First-principles data

The (11-20) surface of ZrWC2 (P-6m2) (6.1 Å film) was studied in DFT (PBEsol), where its surface formation energy equals 2.69 J m-2.
The (010) surface of Ga3As2Sb (Imm2) (6.3 Å film) was studied in SevenNet-l3i5 (machine-learned potential), where its surface formation energy equals 0.59 J m-2.
Within DFT (PBE), the (10-10) face of indium(III) nitride (9.1 Å film) (remark: doubtful: it includes the strain energy of another functional's geometry) is found to have a surface formation energy of 1.28 J m-2.
The (11-20) face of B2NP (R3m, No. 160) (4.4 Å film) was studied in optB88-vdW (remark: doubtful: it includes the strain energy of another functional's geometry), where its surface formation energy equals 1.18 J m-2.
The (10-10) face of wurtzite mercuric telluride (16.0 Å film) was studied in DFT (r2SCAN) (remark: doubtful: it includes the strain energy of another functional's geometry), where its surface formation energy equals 0.12 J m-2.
Within revPBE, the (001) face of IrCoSi2 (P21, No. 4) (9.2 Å film) (remark: doubtful: it includes the strain energy of another functional's geometry) is found to have a surface formation energy of 1.53 J m-2.
The (110) face of CoNiAl2 (P4/mmm, No. 123) (4.1 Å film) was studied in DFT-LDA (remark: doubtful: it includes the strain energy of another functional's geometry), where its surface formation energy equals 2.32 J m-2.
Within PET-OMAD-S (machine-learned potential), the (11-20) surface of Zr2CSn MAX phase (P63/mmc) (6.7 Å film) is found to have a surface formation energy of 2.06 J m-2.
Within PET-OMat-S (machine-learned potential), the (101) face of PtAu (P4/mmm, No. 123) (3.7 Å film) is found to have a surface formation energy of 1.25 J m-2.
The (100) surface of ThGe2 (Cmmm) (6.0 Å film) was studied in DFT (r2SCAN), where its surface formation energy equals 1.11 J m-2.
The (100) face of GeSc2Te4 (I-4m2, No. 119) (8.9 Å film) was studied in DFT (PBE), where its surface formation energy equals 0.25 J m-2.
The (11-20) face of ZrMoN2 (P-6m2, No. 187) (5.9 Å film) was studied in PET-MAD-S 1.6 (machine-learned potential), where its surface formation energy equals 2.37 J m-2.
The (10-11) surface of CaZn2As2 (P-3m1) (9.7 Å film) was studied in DFT (PBE), where its surface formation energy equals 0.69 J m-2.
The (311) surface of antifluorite Be2B (Fm-3m) (11.0 Å film) was studied in DFT (r2SCAN) (remark: doubtful: it includes the strain energy of another functional's geometry), where its surface formation energy equals 3.08 J m-2.
Within DFT (r2SCAN), the (110) face of W6C5 (C2/m, No. 12) (4.4 Å film) (remark: doubtful: it includes the strain energy of another functional's geometry) is found to have a surface formation energy of 2.58 J m-2.
Within DFT (r2SCAN), the (010) face of TiNbO4 (Pnc2, No. 30) (7.0 Å film) (remark: doubtful: it includes the strain energy of another functional's geometry) is found to have a surface formation energy of 1.49 J m-2.
Within DFT (PBE), the (001) surface of PtNi2 (Immm) (7.7 Å film) (remark: doubtful: it includes the strain energy of another functional's geometry) is found to have a surface formation energy of 2.43 J m-2.
Within MACE-MPA-0 (machine-learned potential), the (11-20) face of TiVC2 (R-3m, No. 166) (9.0 Å film) is found to have a surface formation energy of 2.85 J m-2.
The (10-10) face of wurtzite gallium(III) arsenide (P63mc, No. 186) (10.6 Å film) was studied in RPBE (remark: doubtful: it includes the strain energy of another functional's geometry), where its surface formation energy equals 0.41 J m-2. In experiments on GaAs (zinc-blende, F-43m), the surface energy is 0.86 J/m² ((110) face).
Within DFT (PBE), the (100) surface of marcasite-type RuSb2 (Pnnm) (12.0 Å film) is found to have a surface formation energy of 1.60 J m-2.
The (0001) face of corundum-type indium sesquioxide (12.3 Å film) was studied in rev-vdW-DF2 (remark: doubtful: it includes the strain energy of another functional's geometry), where its surface formation energy equals 1.31 J m-2.
The (11-20) surface of CdZnSSe (R3m) (8.1 Å film) was studied in DFT (PBEsol), where its surface formation energy equals 0.40 J m-2.
The (110) face of Ni2ZnGa (P4/mmm, No. 123) (4.0 Å film) was studied in DFT (PBEsol), where its surface formation energy equals 1.56 J m-2.
The (010) face of TiPdSi2 (P21/m, No. 11) (3.5 Å film) was studied in DFT (PBEsol), where its surface formation energy equals 1.56 J m-2.